Calculated properties

clean Ta(110) single-crystal surface, ordered monolayer of the thiol C11H24OS (R-SH → RS* + ½ H2, R = 11-hydroxyundecyl), 5.21 molecules per nm², 2 per cell by optB88-vdW on rev-vdW-DF2 geometries (remark: this kind of calculation missed its lab check; such changes were mostly too negative; noisy by about 0.05 eV) => work function shift relative to the uncoated surface -1.90 eV
clean Re(0001) single-crystal surface, ordered monolayer of the carboxylic acid C5H10O2 (R-COOH → RCOO* + ½ H2, R = butyl), 3.81 molecules per nm², 1 per cell by BEEF-vdW on rev-vdW-DF2 geometries (remark: this kind of calculation missed its lab check; such changes were mostly too negative) => work function shift relative to the uncoated surface -1.31 eV
clean Ag(111) single-crystal surface, ordered monolayer of the sulfonic acid C12H26O3S (R-SO3H → RSO3* + ½ H2, R = dodecyl), 3.47 molecules per nm², 1 per cell by optB88-vdW on rev-vdW-DF2 geometries (remark: this kind of calculation missed its lab check; such changes were mostly too negative; noisy by about 0.05 eV) => work function shift relative to the uncoated surface 0.78 eV
bare WC(0001), ending in W, ordered monolayer of the thiol C18H38S (R-SH → RS* + ½ H2, R = octadecyl), 4.55 molecules per nm², 1 per cell by BEEF-vdW on rev-vdW-DF2 geometries (remark: this kind of calculation missed its lab check; such changes were mostly too negative) => work function shift relative to the uncoated surface -2.22 eV
clean Cu(100) single-crystal surface, ordered monolayer of the phosphonic acid C12H24F3O3P (R-PO(OH)2 → RPO3H* + ½ H2, R = 12,12,12-trifluorododecyl), 4.51 molecules per nm², 2 per cell by rev-vdW-DF2 (remark: this kind of calculation missed its lab check; such changes were mostly too negative) => work function shift relative to the uncoated surface 0.68 eV
clean Au(111) single-crystal surface, ordered monolayer of the sulfonic acid C6H6O3S (R-SO3H → RSO3* + ½ H2, R = phenyl), 4.58 molecules per nm², 2 per cell by r²SCAN+rVV10 on rev-vdW-DF2 geometries (remark: this kind of calculation missed its lab check; such changes were mostly too negative; without the herringbone reconstruction) => work function shift relative to the uncoated surface -1.52 eV
bare RuAl(110), ordered monolayer of the phosphonic acid C6H2F5O3P (R-PO(OH)2 → RPO3H* + ½ H2, R = pentafluorophenyl), 3.99 molecules per nm², 2 per cell by optB88-vdW on rev-vdW-DF2 geometries (remark: this kind of calculation missed its lab check; r2SCAN+rVV10's magnetism here may be an artefact; such changes were mostly too negative; noisy by about 0.05 eV) => work function shift relative to the uncoated surface -0.38 eV
adsorbate-free θ-phase TaN(0001) with Ta as the top layer, ordered monolayer of the carboxylic acid C11H5F17O2 (R-COOH → RCOO* + ½ H2, R = 1H,1H,2H,2H-perfluorodecyl), 3.84 molecules per nm², 2 per cell by optB88-vdW on rev-vdW-DF2 geometries (remark: this kind of calculation missed its lab check; such changes were mostly too negative; noisy by about 0.05 eV; a carboxylate has bent over, and binds through its carbon too) => work function shift relative to the uncoated surface -0.49 eV
pristine (10-10) surface of wurtzite ZnO, ordered monolayer of the carboxylic acid C19H38O2 (R-COOH → RCOO* + H*, R = octadecyl, H* on a surface anion), 4.47 molecules per nm², 3 per cell by optB88-vdW on rev-vdW-DF2 geometries (remark: this kind of calculation missed its lab check; such changes were mostly too negative) => work function shift relative to the uncoated surface, from the vacuum potential step in the absence of band bending -0.59 eV
clean Al(111) single-crystal surface, ordered monolayer of the alcohol C10H5F17O (R-OH → RO* + ½ H2, R = 1H,1H,2H,2H-perfluorodecyl), 3.63 molecules per nm², 1 per cell by BEEF-vdW on rev-vdW-DF2 geometries (remark: this kind of calculation missed its lab check; such changes were mostly too negative; a thicker slab binds a little more weakly) => work function shift relative to the uncoated surface 0.18 eV
bare (10-10)-oriented AlN surface, ordered monolayer of the thiol C11H24OS (R-SH → RS* + H*, R = 11-hydroxyundecyl, H* on a surface anion), 2.59 molecules per nm², 2 per cell by BEEF-vdW on rev-vdW-DF2 geometries (remark: this kind of calculation missed its lab check; such changes were mostly too negative) => work function shift relative to the uncoated surface, from the vacuum potential step in the absence of band bending -0.89 eV
bare Pt(111), ordered monolayer of the sulfonic acid C12H26O3S (R-SO3H → RSO3* + ½ H2, R = dodecyl), 3.75 molecules per nm², 1 per cell by BEEF-vdW on rev-vdW-DF2 geometries (remark: this kind of calculation missed its lab check; such changes were mostly too negative) => work function shift relative to the uncoated surface -0.06 eV